DFT results

r2SCAN+rVV10 gives a single Au atom adsorbed on the Cu(110) surface at a biaxial tensile strain of 3% an energy change on exchange with a surface atom of 0.012 eV.